Calculated properties

Formula; Symmetry; Case; Theory; Remark; Isotropic ²⁹Si hyperfine coupling a [MHz]; Axial ²⁹Si hyperfine coupling b (A∥ = a + 2b) [MHz]
4H-SiC; -; silicon-site mercury, 4H polytype, charge 0, spin 1, on the hexagonal site of Si, about Cs symmetry, nucleus: Si with 4 C at 1.85 to 1.89 Å, 1.85 Å from the atom with the most spin, mean of 4 alike; HSE06 hybrid DFT; the isotropic part lacks core polarization; 10.0; -0.22
diamond cubic Si; Fd-3m; S on Si's site next to Sn on Si's site, charge +1, spin 1/2, about C3v symmetry, nucleus: Si with 4 Si at 2.35 to 2.37 Å, 3.76 Å from the atom with the most spin, mean of 6 alike; HSE06 hybrid DFT; "probably depends on the cell's size; the isotropic part lacks core polarization"; -14.6; -0.85